DFT results

Task: estimate the r2SCAN, intrinsic part, bands filled at 300 K result for L21 AlTaNi<sub>2</sub>.
Answer: spin Hall conductivity in r2SCAN with the spin along its own flow 0 ħ/e S/cm and spin Hall conductivity in r2SCAN -167 ħ/e S/cm